Computed values

ordered Sc₂Se₁.₅Te₁.₅ (space group C2), under +2.4% shear between [010] and [001]; DFT-PBEsol; ΔE vs. the undeformed cell: 1.211 meV/atom; σ_shear: 0.641 GPa